| Crystal | Space group | System | Functional | net unpaired spin on all carbon atoms combined [electrons] | net unpaired spin on all magnesium atoms combined [electrons] | net unpaired spin on all silicon atoms combined [electrons] |
|---|---|---|---|---|---|---|
| 4H-SiC | P6₃mc | Mg substituting for Si (Mg_Si), polytype: 4H, site: quasi-cubic Si, charge: +1, electron spin: 3/2, symmetry: ~C3v | PBEsol on HSE06 geometries | 2.67 | 0.12 | 0.21 |